DFT results

BAlPSb [P-4m2, No. 115] by PET-OMAD-S (machine-learned potential) (remark: without LO-TO splitting) → ω_max(Γ) 613 cm⁻¹
MnCo2Ga3 [P4/mmm, No. 123] by DFT (r2SCAN) → calculated density 8.583 g/cm³, avg. NN distance r_NN 2.498 Å, a 2.787 Å, cell parameter along the c axis 9.511 Å, mean first-shell distance at the Ga site 2.617 Å
VMo5Sn2 [P-4m2, No. 115] by hybrid DFT (HSE06) → electronic density of states near the Fermi level (within about 0.2 eV) 0.449 states/eV per atom
Pt2Cu3Al5 [P4/mmm, No. 123], uniaxially strained by +1.2% along [110] by MACE-MPA-0 (machine-learned potential) → average volume per atom 14 A^3/atom
ZrV2Se4 [Cm] by hybrid DFT (HSE06) → calculated energy gap 0.7 eV
La3Co2NiSn3 [P-62m, No. 189] by MACE-MPA-0 (machine-learned potential) → enthalpy of formation -0.5 eV/atom
K2AgAuTe2 [P-6m2] by WC → electronic density of states near the Fermi level (within about 0.2 eV) 0.030 states/eV per atom
B4NAsSb2 [P3m1, No. 156] by DFT-PBEsol → electronic density of states near the Fermi level (within about 0.2 eV) 0.191 states/eV per atom
NaCuCoTeSe [P3m1, No. 156] by DFT-PBEsol → average volume per atom 20 A^3/atom
Cu10AlIn [P-62m], +2% biaxial strain in the (0001) plane, other dimensions held by optB88-vdW → electronic density of states near the Fermi level (within about 0.4 eV) 0.291 states/eV per atom
Pt4Ni4Ga [I4/mmm] by DFT (r2SCAN) → enthalpy of formation -0.3 eV/atom
V6MnCo [Cmmm, No. 65], +1.5% equibiaxial strain in (010) by r²SCAN+rVV10 → average volume per atom 12 A^3/atom
Ti4MnAu3 [P4/mmm] by DFT-PBEsol (remark: doubtful) → net magnetization 0.1 μ_B/atom
α-Ga4GeO8, uniaxially strained by +1.5% along [010] by DFT (r2SCAN) → longest O bond length in the first coordination shell 2.061 Å, ⟨ε_⊥⟩ -0.495 %
Hg3ZnSe4 [Amm2, No. 38] by DFT-PBEsol → frequency of the lowest Γ-point optical mode (negative values denote imaginary frequencies) 13.78 cm⁻¹
AuPF6 [Fm-3m, No. 225] by RPA@r²SCAN → enthalpy of formation -2.0 eV/atom